Simulation summary

crystal; system; method; remark; result
methylated amorphous SiO2 (a model of SiOCH), with 2.8 Si-CH3 and 1.4 OH per nm², carrying the product of O-H* + Mo(PhEt)2 → O-Mo(PhEt)(PhEt·H)*; reaction Mo(PhEt)(PhEt·H)* + H2 → MoH(PhEt)* + PhEt·H2, 1.45 nm² periodic slab, gas held at 10 Pa; transition-state theory on ωB97M-V//r2SCAN+rVV10; "not checked against measurements; a lower path may exist; one patch of a glass that a learned potential made; the precursor's own reaction is doubtful; the slab may have a lower form"; "log₁₀ of the net reaction rate per surface site (s⁻¹) at 150 °C, side reactions ignored -11.5; log₁₀ of the net reaction rate per surface site (s⁻¹) at 250 °C, side reactions ignored -8.8; log₁₀ of the net reaction rate per surface site (s⁻¹) at 350 °C, side reactions ignored -7.0; log₁₀ of the net reaction rate per surface site (s⁻¹) at 450 °C, side reactions ignored -5.7"
amorphous HfO2 with 6.7 OH per nm²; "reaction Hf(NEtMe)4 → HfC12H32N4(H)* (in which the surface's O-H bond parts, with what it took from the surface in brackets; Hf(NEtMe)4 = tetrakis(ethylmethylamido)hafnium), 1.19 nm² cell, gas at 10 Pa"; transition-state theory on HSE06-D3(BJ)//r2SCAN+rVV10; "r2SCAN+rVV10 missed its lab check on sticking probabilities; crowded by its periodic images; includes a rearrangement of the surface; one patch of a glass that a learned potential made; the product can fall back, so it assumes a further step that takes 1 s; with estimated vibrations"; "log₁₀ of the net reaction rate per surface site (s⁻¹) at 150 °C, side reactions ignored 4.1; log₁₀ of the net reaction rate per surface site (s⁻¹) at 250 °C, side reactions ignored 4.1; log₁₀ of the net reaction rate per surface site (s⁻¹) at 350 °C, side reactions ignored 3.9; log₁₀ of the net reaction rate per surface site (s⁻¹) at 450 °C, side reactions ignored 1.6"
w-CoO(0001) with a bridging OH density of 5.7 × 10¹⁴ cm⁻² (Co native oxide model); "reaction Ru(tmm)(CO)3 → Ru(tmm)(CO)2* + CO (Ru(tmm)(CO)3 = tricarbonyl(trimethylenemethane)ruthenium) at a full inhibitor layer of butanethiol (bound by BuSH + OH* → C4H9S* + H2O; 5.7 per nm²), less one molecule per cell,, 1.40 nm² periodic slab, gas held at 10 Pa"; transition-state theory on HSE06-D3(BJ)//r2SCAN+rVV10; "not checked against measurements; a higher saddle may lie on the way; other bonds change too; with estimated vibrations"; "log₁₀ of the net reaction rate per surface site (s⁻¹) at 150 °C, side reactions ignored -35.9; log₁₀ of the net reaction rate per surface site (s⁻¹) at 250 °C, side reactions ignored -29.2; log₁₀ of the net reaction rate per surface site (s⁻¹) at 350 °C, side reactions ignored -24.6"
Si₀.₅Ge₀.₅(100) with OH on each dimer's Si and H on its Ge, on alternate sides of the row; "reaction Ge-H* + Ru(tmm)(CO)3 → Ge-Ru(CO)3(tmm·H)* (Ru(tmm)(CO)3 = tricarbonyl(trimethylenemethane)ruthenium) at a full inhibitor layer of (dimethylamino)trimethylsilane (bound by SiMe3(NMe2) + H* → SiC3H9* + C2H7N; 3.3 per nm²), 1.22 nm² periodic slab, gas held at 10 Pa"; transition-state theory on optB88-vdW//r2SCAN+rVV10; "not checked against measurements; a structure isn't fully relaxed; from a constrained structure, not a true saddle; one random arrangement of the alloy; the final products' energy is unknown; with estimated vibrations"; "log₁₀ of the net reaction rate per surface site (s⁻¹) at 150 °C, side reactions ignored -50.5; log₁₀ of the net reaction rate per surface site (s⁻¹) at 250 °C, side reactions ignored -41.0; log₁₀ of the net reaction rate per surface site (s⁻¹) at 350 °C, side reactions ignored -34.5"
bare Cu(111); "reaction HfCl4 → HfCl3* + Cl* at a full inhibitor layer of butylamine (bound by BuNH2 → C4H10N* + ½ H2; 6.1 per nm²), 1.48 nm² cell, gas at 10 Pa"; transition-state theory on rev-vdW-DF2//r2SCAN+rVV10; "not checked against measurements; a product has no bond to the surface, and might desorb; an inhibitor lifts off the surface, over an unknown barrier; from a constrained structure, not a true saddle; includes a rearrangement of the surface; the inhibitors move aside, over an unknown barrier; the top may be a constrained point on the way into the layer; with estimated vibrations"; "log₁₀ of the net reaction rate per surface site (s⁻¹) at 150 °C, side reactions ignored -10.3; log₁₀ of the net reaction rate per surface site (s⁻¹) at 250 °C, side reactions ignored -8.5; log₁₀ of the net reaction rate per surface site (s⁻¹) at 350 °C, side reactions ignored -7.2"
model native oxide of Mo: a-MoO₃, 4.1 OH nm⁻²; "reaction O-H* + Ru(tmm)(CO)3 → O-Ru(CO)3(tmm·H)* (Ru(tmm)(CO)3 = tricarbonyl(trimethylenemethane)ruthenium) at a full inhibitor layer of bis(dimethylamino)dimethylsilane (bound by SiMe2(NMe2)2 + H* → SiC4H12N* + C2H7N; 2.0 per nm²), 1.46 nm² periodic slab, gas held at 10 Pa"; transition-state theory on HSE06-D3(BJ)//r2SCAN+rVV10; "not checked against measurements; a structure isn't fully relaxed; from a constrained structure, not a true saddle; one patch of a glass that a learned potential made; the product can fall back, so it assumes a further step that takes 1 s; with estimated vibrations"; "log₁₀ of the net reaction rate per surface site (s⁻¹) at 150 °C, side reactions ignored -16.2; log₁₀ of the net reaction rate per surface site (s⁻¹) at 250 °C, side reactions ignored -15.6; log₁₀ of the net reaction rate per surface site (s⁻¹) at 350 °C, side reactions ignored -15.3"
bare Pt(111); "reaction Ru(acac)3 → C15H20O6Ru* + H* (by C-H scission; Ru(acac)3 = tris(acetylacetonato)ruthenium), 1.67 nm² cell, gas at 10 Pa"; transition-state theory on rev-vdW-DF2//r2SCAN+rVV10; "this method missed its lab check on sticking probabilities; assumes that the H is carried off; its electronic state is in doubt; the adsorbed molecule has a nearly broken bond"; "log₁₀ of the net reaction rate per surface site (s⁻¹) at 150 °C, side reactions ignored -1.6; log₁₀ of the net reaction rate per surface site (s⁻¹) at 250 °C, side reactions ignored 1.0; log₁₀ of the net reaction rate per surface site (s⁻¹) at 350 °C, side reactions ignored 2.6; log₁₀ of the net reaction rate per surface site (s⁻¹) at 450 °C, side reactions ignored 1.9"
bare TiN(100) slab; "reaction [C5H9O2]* + Mo(CO)6 → [C5H9O2]Mo(CO)5* + CO at a full inhibitor layer of pivalic acid (bound by tBuCOOH → C5H9O2* + ½ H2; 3.9 per nm²), less one molecule per cell,, 1.78 nm² periodic slab, gas held at 10 Pa"; transition-state theory on rev-vdW-DF2//r2SCAN+rVV10; "not checked against measurements; from a constrained structure, not a true saddle; its electronic state is in doubt; the final products' energy is unknown; with estimated vibrations"; "log₁₀ of the net reaction rate per surface site (s⁻¹) at 150 °C, side reactions ignored -56.8; log₁₀ of the net reaction rate per surface site (s⁻¹) at 250 °C, side reactions ignored -46.3; log₁₀ of the net reaction rate per surface site (s⁻¹) at 350 °C, side reactions ignored -39.1"
disordered RuO2 layer on Ru(0001), with 3.8 OH per nm² (a model of ruthenium's native oxide); "reaction [C4H9S]* + MoCl5 → Cl* + [C4H9S]MoCl4 at a full inhibitor layer of butanethiol (bound by BuSH + OH* → C4H9S* + H2O; 3.8 per nm²), 1.57 nm² cell, gas at 10 Pa"; transition-state theory on r2SCAN+rVV10; "not checked against measurements; an unconfirmed saddle; its electronic state is in doubt; one patch of a glass that a learned potential made; the adsorbed precursor is ionized, so this holds only at about one per cell; with estimated vibrations"; "log₁₀ of the net reaction rate per surface site (s⁻¹) at 250 °C, side reactions ignored 2.9; log₁₀ of the net reaction rate per surface site (s⁻¹) at 400 °C, side reactions ignored 3.4; log₁₀ of the net reaction rate per surface site (s⁻¹) at 550 °C, side reactions ignored 3.0"
clean Ru(0001) surface; "reaction Ir(acac)3 → C15H20IrO6* + H* (by C-H scission; Ir(acac)3 = tris(acetylacetonato)iridium), 1.57 nm² periodic slab, gas held at 10 Pa"; transition-state theory on optB88-vdW//r2SCAN+rVV10; "r2SCAN+rVV10 missed its lab check on sticking probabilities; assumes that the H is carried off; crowded by its periodic images; the adsorbed molecule has a nearly broken bond"; "log₁₀ of the net reaction rate per surface site (s⁻¹) at 150 °C, side reactions ignored 1.3; log₁₀ of the net reaction rate per surface site (s⁻¹) at 250 °C, side reactions ignored 3.5; log₁₀ of the net reaction rate per surface site (s⁻¹) at 350 °C, side reactions ignored 4.0; log₁₀ of the net reaction rate per surface site (s⁻¹) at 450 °C, side reactions ignored 3.9"
bare cubic TaN(100), distorted; reaction HfCp(NMe2)3 → Hf(C5H5)(NMe2)2* + NMe2* (HfCp(NMe2)3 = (cyclopentadienyl)tris(dimethylamido)hafnium), 1.54 nm² periodic slab, gas held at 10 Pa; transition-state theory on optB88-vdW//r2SCAN+rVV10; "r2SCAN+rVV10 missed its lab check on sticking probabilities; a structure isn't fully relaxed; includes a rearrangement of the surface; its electronic state is in doubt; the ideal slab's distortion is peculiar to this cell"; "log₁₀ of the net reaction rate per surface site (s⁻¹) at 150 °C, side reactions ignored 4.1; log₁₀ of the net reaction rate per surface site (s⁻¹) at 250 °C, side reactions ignored 4.1; log₁₀ of the net reaction rate per surface site (s⁻¹) at 350 °C, side reactions ignored 4.0; log₁₀ of the net reaction rate per surface site (s⁻¹) at 450 °C, side reactions ignored 3.9"
clean W(110) surface; "reaction Hf(NMe2)4 → C8H23HfN4* + H* (by C-H scission; Hf(NMe2)4 = tetrakis(dimethylamido)hafnium) at a full inhibitor layer of (3-aminopropyl)triethoxysilane (bound by APTES → SiC7H18NO2* + C2H5O*; 1.3 per nm²), less one molecule per cell,, 1.48 nm² periodic slab, gas held at 10 Pa"; transition-state theory on r2SCAN+rVV10; "not checked against measurements; an unconfirmed saddle; with estimated vibrations"; "log₁₀ of the net reaction rate per surface site (s⁻¹) at 150 °C, side reactions ignored 4.1; log₁₀ of the net reaction rate per surface site (s⁻¹) at 250 °C, side reactions ignored 4.1; log₁₀ of the net reaction rate per surface site (s⁻¹) at 350 °C, side reactions ignored 4.0"
clean Mo(110) surface; "reaction Mo(CO)6 → Mo(CO)5* + CO* at a full inhibitor layer of trimethylamine (bound by NMe3 → C3H8N* + ½ H2; 3.3 per nm²), 1.54 nm² periodic slab, gas held at 10 Pa"; transition-state theory on rev-vdW-DF2//r2SCAN+rVV10; "not checked against measurements; from a constrained structure, not a true saddle; the rate leaves out the wait in a deeper state, so may be far too fast; the top may be a constrained point on the way into the layer; the top may be too high; with estimated vibrations"; "log₁₀ of the net reaction rate per surface site (s⁻¹) at 150 °C, side reactions ignored -1.6; log₁₀ of the net reaction rate per surface site (s⁻¹) at 250 °C, side reactions ignored -1.9; log₁₀ of the net reaction rate per surface site (s⁻¹) at 350 °C, side reactions ignored -2.1"
amorphous Si2N2O with 1.7 NH2, 3.4 OH and 3.4 NH per nm²; "reaction O-[C3H9Si]* + Ru(EtCp)2 → O-Ru(EtCp)* + [C3H9Si]EtCp (Ru(EtCp)2 = bis(ethylcyclopentadienyl)ruthenium) at a full inhibitor layer of (dimethylamino)trimethylsilane (bound by SiMe3(NMe2) + H* → SiC3H9* + C2H7N; 2.5 per nm²), 1.18 nm² cell, gas at 10 Pa"; transition-state theory on HSE06-D3(BJ)//r2SCAN+rVV10; "not checked against measurements; from a constrained structure, not a true saddle; its edge-sharing tetrahedra may be unusually reactive; one patch of a glass that a learned potential made; the final products' energy is unknown; the slab has a lower form; with estimated vibrations"; "log₁₀ of the net reaction rate per surface site (s⁻¹) at 150 °C, side reactions ignored -60.4; log₁₀ of the net reaction rate per surface site (s⁻¹) at 250 °C, side reactions ignored -49.1; log₁₀ of the net reaction rate per surface site (s⁻¹) at 350 °C, side reactions ignored -41.5"
clean Co(0001) surface; "reaction C5H7O2* + H2 → Hacac + H* at a full inhibitor layer of acetylacetone (enol) (bound by Hacac → C5H7O2* + ½ H2; 2.7 per nm²), 1.47 nm² periodic slab, gas held at 10 Pa"; transition-state theory on rev-vdW-DF2//r2SCAN+rVV10; "r2SCAN+rVV10 missed its lab check on layers' densities and losses; the loss may only thin the layer"; "log₁₀ of the net reaction rate per surface site (s⁻¹) at 150 °C, side reactions ignored -9.4; log₁₀ of the net reaction rate per surface site (s⁻¹) at 250 °C, side reactions ignored -7.0; log₁₀ of the net reaction rate per surface site (s⁻¹) at 350 °C, side reactions ignored -5.5; log₁₀ of the net reaction rate per surface site (s⁻¹) at 450 °C, side reactions ignored -4.3"
clean Rh(111) surface; "reaction Hf(NMe2)4 → C8H23HfN4* + H* (by C-H scission; Hf(NMe2)4 = tetrakis(dimethylamido)hafnium) at a full inhibitor layer of butanethiol (bound by BuSH → C4H9S* + ½ H2; 7.0 per nm²), 0.99 nm² periodic slab, gas held at 10 Pa"; transition-state theory on r2SCAN+rVV10; "not checked against measurements; a surface atom is drawn up, over an unknown barrier; from a constrained structure, not a true saddle; r2SCAN+rVV10's magnetism here may be an artefact; the final products' energy is unknown; with estimated vibrations"; "log₁₀ of the net reaction rate per surface site (s⁻¹) at 150 °C, side reactions ignored -87.3; log₁₀ of the net reaction rate per surface site (s⁻¹) at 250 °C, side reactions ignored -71.9; log₁₀ of the net reaction rate per surface site (s⁻¹) at 350 °C, side reactions ignored -61.4"
O-MoOF₃* product of O-H* + MoOF₄ → O-MoOF₃* + HF on hydroxylated monoclinic ZrO₂(1̄11) with 4.5 bridging OH/nm²; reaction MoOF3* + H2 → MoHOF2* + HF, 1.33 nm² periodic slab, gas held at 10 Pa; transition-state theory on rev-vdW-DF2//r2SCAN+rVV10; "not checked against measurements; includes a rearrangement of the surface; the saddle may be that of another motion"; "log₁₀ of the net reaction rate per surface site (s⁻¹) at 150 °C, side reactions ignored -12.3; log₁₀ of the net reaction rate per surface site (s⁻¹) at 250 °C, side reactions ignored -9.4; log₁₀ of the net reaction rate per surface site (s⁻¹) at 350 °C, side reactions ignored -7.4; log₁₀ of the net reaction rate per surface site (s⁻¹) at 450 °C, side reactions ignored -6.0"
H/Si(100)-(2×1) at one H per dimer atom; reaction Si-H* + Hf(OiPr)4 → Si-OiPr* + HfH(OiPr)3 (Hf(OiPr)4 = tetraisopropoxohafnium), 2.36 nm² periodic slab, gas held at 10 Pa; transition-state theory on rev-vdW-DF2//r2SCAN+rVV10; this method missed its lab check on sticking probabilities; "log₁₀ of the net reaction rate per surface site (s⁻¹) at 150 °C, side reactions ignored -6.9; log₁₀ of the net reaction rate per surface site (s⁻¹) at 250 °C, side reactions ignored -6.3; log₁₀ of the net reaction rate per surface site (s⁻¹) at 350 °C, side reactions ignored -5.9; log₁₀ of the net reaction rate per surface site (s⁻¹) at 450 °C, side reactions ignored -5.5"
amorphous Ta2O5 with 4.7 OH per nm²; reaction O-H* + Ru(EtCp)(dmpd) → O-Ru(EtCp)* + Hdmpd (Ru(EtCp)(dmpd) = (2,4-dimethylpentadienyl)(ethylcyclopentadienyl)ruthenium), 1.27 nm² cell, gas at 10 Pa; transition-state theory on ωB97M-V//r2SCAN+rVV10; "r2SCAN+rVV10 missed its lab check on sticking probabilities; a lower path may exist; one patch of a glass that a learned potential made; the product can fall back, so it assumes a further step that takes 1 s; the saddle may be that of another motion; the slab has a lower form"; "log₁₀ of the net reaction rate per surface site (s⁻¹) at 250 °C, side reactions ignored -3.1; log₁₀ of the net reaction rate per surface site (s⁻¹) at 350 °C, side reactions ignored -1.7; log₁₀ of the net reaction rate per surface site (s⁻¹) at 450 °C, side reactions ignored -0.7"
β-Si₃N₄(0001) slab carrying 6.0 OH and 6.0 NH surface groups per nm²; reaction N-H* + Ru(C6H6)(chd) → N-Ru(chd)(C6H6·H)* (Ru(C6H6)(chd) = (benzene)(1,3-cyclohexadiene)ruthenium), 1.50 nm² periodic slab, gas held at 10 Pa; transition-state theory on rev-vdW-DF2//r2SCAN+rVV10; "this method missed its lab check on sticking probabilities; a lower path may exist; a structure isn't fully relaxed; other bonds change too; the path runs on past a lower product; the product can fall back, so it assumes a further step that takes 1 s; the saddle may be that of another motion; the slab has a lower form; with estimated vibrations"; "log₁₀ of the net reaction rate per surface site (s⁻¹) at 150 °C, side reactions ignored -47.4; log₁₀ of the net reaction rate per surface site (s⁻¹) at 250 °C, side reactions ignored -41.2; log₁₀ of the net reaction rate per surface site (s⁻¹) at 350 °C, side reactions ignored -37.0; log₁₀ of the net reaction rate per surface site (s⁻¹) at 450 °C, side reactions ignored -33.9"
bare NiAl(110) slab; "reaction [C6H6N]* + HfCl4 → Cl* + [C6H6N]HfCl3 at a full inhibitor layer of aniline (bound by aniline → C6H6N* + ½ H2; 4.3 per nm²), less one molecule per cell,, 0.92 nm² periodic slab, gas held at 10 Pa"; transition-state theory on optB88-vdW//r2SCAN+rVV10; "not checked against measurements; from a constrained structure, not a true saddle; with estimated vibrations"; log₁₀ of the net reaction rate per surface site (s⁻¹) at 350 °C, side reactions ignored 1.9
bare TiSi₂(001) in the C54 phase; "reaction Hf(NMe2)4 → Hf(NMe2)3* + NMe2* (Hf(NMe2)4 = tetrakis(dimethylamido)hafnium) at a full inhibitor layer of acetic acid (bound by AcOH → C2H3O2* + H*; 3.2 per nm²), less one molecule per cell,, 1.57 nm² periodic slab, gas held at 10 Pa"; transition-state theory on r2SCAN+rVV10; "not checked against measurements; a higher saddle may lie on the way; no saddle was found; the product can fall back, so it assumes a further step that takes 1 s; the products lie above the transition state; the slab has a lower form; with estimated vibrations"; "log₁₀ of the net reaction rate per surface site (s⁻¹) at 150 °C, side reactions ignored -27.8; log₁₀ of the net reaction rate per surface site (s⁻¹) at 250 °C, side reactions ignored -22.2"
bare CoSi2(111), ending in a Si-Co-Si trilayer; "reaction [C4H9S]* + Hf(NMe2)4 → NMe2* + [C4H9S]Hf(NMe2)3 (Hf(NMe2)4 = tetrakis(dimethylamido)hafnium) at a full inhibitor layer of butanethiol (bound by BuSH → C4H9S* + H*; 3.6 per nm²), 1.10 nm² cell, gas at 10 Pa"; transition-state theory on optB88-vdW//r2SCAN+rVV10; "not checked against measurements; a higher saddle may lie on the way; from a constrained structure, not a true saddle; the true top may be higher; with estimated vibrations"; "log₁₀ of the net reaction rate per surface site (s⁻¹) at 150 °C, side reactions ignored -39.5; log₁₀ of the net reaction rate per surface site (s⁻¹) at 250 °C, side reactions ignored -33.4; log₁₀ of the net reaction rate per surface site (s⁻¹) at 350 °C, side reactions ignored -29.3"
hydroxylated (0001) face of hexagonal La₂O₃ at an areal OH density of 10.0 nm⁻²; "reaction O-H* + HfCl4 → O-HfCl3* + HCl at a full inhibitor layer of aniline (bound by aniline + OH* → C6H6N* + H2O; 3.3 per nm²), 1.20 nm² periodic slab, gas held at 10 Pa"; transition-state theory on rev-vdW-DF2//r2SCAN+rVV10; "not checked against measurements; from a constrained structure, not a true saddle; the slab has a lower form; the surface has many forms, and lower ones may exist; with estimated vibrations"; "log₁₀ of the net reaction rate per surface site (s⁻¹) at 150 °C, side reactions ignored -9.5; log₁₀ of the net reaction rate per surface site (s⁻¹) at 250 °C, side reactions ignored -7.7; log₁₀ of the net reaction rate per surface site (s⁻¹) at 350 °C, side reactions ignored -6.5"